Calculated properties

- Sr2Mg17 in P63/mmc: r²SCAN states at the Fermi level per eV per atom of its element (Sr 4d) 1.09
- KBaSbS4 in P21/m, #11: r2SCAN+rVV10 volume 29.9 Å³ per atom
- AlSiAsS in P3m1, #156: r2SCAN+rVV10 shifted to the HSE06 gap refractive index at long wavelengths 2.72, electronic permittivity 7.40, refractive index at 589 nm 2.97, birefringence at long wavelengths 0.264, birefringence at 589 nm 0.318, onset of direct absorption at 1 per μm 2.71 eV
- CrO(PO4) in P-1: r2SCAN+U+rVV10 hole mass within layers 3.2 m_e, hole density of states mass 3.6 m_e, effective density of valence states at 300 K 1.7e+20 per cm³, distance to the next valence band of its spin 0.00 eV, distance to the valence top of the other spin 0.54 eV
- La5Rh4Si10 in P4/mbm, #127: r²SCAN theoretical band gap 0.00 eV
- CaTi(PO4)2 in P-3m1: r²SCAN mean Bader basin volume (Ca) 12.5 Å³, mean Bader basin volume (Ti) 6.7 Å³, mean Bader basin volume (P) 2.7 Å³, mean Bader basin volume (O) 15.1 Å³
- Ra2MgRuO6 in Fm-3m: r²SCAN magnetic moment 0.00 μB per atom
- La2GaSe in Cmcm: r2SCAN+rVV10 mean interband ε2 from 800 to 2500 nm 25